{"compound": "Zr2Sn2S4Te3Se", "system": "sheet", "method": "DFT-PBEsol", "average DOS within approximately ±0.4 eV of the Fermi level [states/eV per atom]": 0.289, "mixing enthalpy ΔH_mix with respect to ZrSnS2Se2 and ZrSnS2Te2 in the same 2D structure [meV per atom]": 0.830}
{"compound": "Hf2Ta3C5", "space_group": "R-3m", "system": "N substituting for C (site 2 of 3), 20% N", "method": "DFT (LDA)", "average DOS within approximately ±0.4 eV of the Fermi level [states/eV per atom]": 0.274}
{"compound": "GeC3Si12", "space_group": "I-4m2", "method": "DFT-PBE", "average DOS within approximately ±0.4 eV of the Fermi level [states/eV per atom]": 0.109}
{"compound": "Ga2NP", "space_group": "P3m1, #156", "system": "neutral N vacancy, supercell size: 36 atoms", "method": "DFT (LDA)", "average DOS within approximately ±0.4 eV of the Fermi level [states/eV per atom]": 0.153}
{"compound": "Co2PdNiGe4", "space_group": "Pm, #6", "method": "DFT-PBE", "average DOS within approximately ±0.4 eV of the Fermi level [states/eV per atom]": 0.418}
{"compound": "HfZr2N3", "space_group": "P-3m1", "method": "DFT-PBEsol", "average DOS within approximately ±0.4 eV of the Fermi level [states/eV per atom]": 0.318}
{"compound": "ordered Ta0.5Nb0.5N", "space_group": "Pmm2, #25", "system": "C incorporated on the N sublattice (next to 4 Nb and 2 Ta), with 12.5% carbon", "method": "SCAN", "remark": "doubtful", "average DOS within approximately ±0.4 eV of the Fermi level [states/eV per atom]": 0.225}
{"compound": "NaCd3", "space_group": "Fm-3m, #225", "method": "PBE+D3+SOC", "average DOS within approximately ±0.4 eV of the Fermi level [states/eV per atom]": 0.321}
{"compound": "MoN", "space_group": "P6_3/mmc, #194", "system": "neutral O in an interstitial position, supercell size: 32 atoms", "method": "PBE+U", "average DOS within approximately ±0.4 eV of the Fermi level [states/eV per atom]": 0.320}
{"compound": "Bi2O2Te", "space_group": "I4/mmm, #139", "system": "P incorporated on the O sublattice, with 25% phosphorus", "method": "rSCAN", "remark": "doubtful", "average DOS within approximately ±0.4 eV of the Fermi level [states/eV per atom]": 0.380}
{"compound": "VZn3", "space_group": "Pm-3m, #221", "system": "Al incorporated on the Zn sublattice, 1 of 24 replaced", "method": "DFT (LDA)", "average DOS within approximately ±0.4 eV of the Fermi level [states/eV per atom]": 0.451}
{"compound": "TaWS4", "space_group": "P-6m2", "system": "neutral F interstitial, 24-atom cell", "method": "DFT (LDA)", "remark": "doubtful", "average DOS within approximately ±0.4 eV of the Fermi level [states/eV per atom]": 0.158}